Computed values

Within PET-OMat-S (machine-learned potential), AlAg5 in P-62m is found to have a formation energy per atom of -0.05 eV per atom. Within HSE06, SnSi3 in Pmmn (-1.5% biaxial strain in the (010) plane) is found to have a volume per atom of 22.8 Å^3/atom. Within HSE06, PdCsI3 in C2/m is found to have an average distance from the I site to its first coordination shell of 2.610 Å. Within PBEsol, CsSiH3 in P21/m is found to have a bulk modulus B0 of 11 GPa. Within rMS-RPBEl, W in Pm-3n is found to have a D(E) averaged from about 0.2 eV below to about 0.2 eV above EF of 0.298 states/eV per atom. Within r2SCAN, Cu2LuLaO2Se2 in P4mm is found to have a mass density of 7.721 g/cm3, a nearest-neighbor distance averaged over all atoms of 2.370 Å, a length of lattice vector a of 3.933 Å, a lattice constant c of 8.773 Å and a mean bond length between the Se site and its 4 nearest neighbours of 2.500 Å. Mg2SSe in R-3m (+1% biaxial strain in the (0001) plane, other dimensions held) was studied in optB88-vdW, where its elastic strain energy equals 1.510 meV/atom and its average in-plane stress (tensile positive) equals 1.563 GPa. K2Cs2OIBr in I4mm was studied in MACE-MPA-0 (machine-learned potential), where its lowest zone-center optical phonon frequency (negative if imaginary) equals 32.10 cm-1.